## KIBr (C2/m)
PBEsol results
electron effective mass: 0.70 mₑ

## monoclinic ZnSiAsSb (Cc)
r2SCAN results
remark: doubtful
electron effective mass: 0.17 mₑ